Simulation summary

| Formula | Space group | Case | Method | Remark | Total spin moment per cell [Bohr magnetons] | Largest atomic spin magnetic moment [Bohr magnetons] |
|---|---|---|---|---|---|---|
| CsRbLi₄Sb₂ | Pmm2, orthorhombic | neutral Rb monovacancy, 32-atom host supercell | PBEsol | doubtful | 0.495 | 0.041 |
| cubic diamond (C) | - | Ga on a lattice site, 1 out of 54 | SCAN | doubtful: the moment doesn't fit the electron count, so bands are partly filled on this k-mesh | 0.778 | 0.134 |
| Zn₃SSe₂ | P3m1, trigonal | neutral H interstitial defect, 36-atom host supercell | r2SCAN | - | 1 | 0.151 |
| Ca₂Ru₃O₈ | P1, triclinic | P replacing O (site 7 of 8), 1 out of 16 | r2SCAN+rVV10 | - | 7 | 1.301 |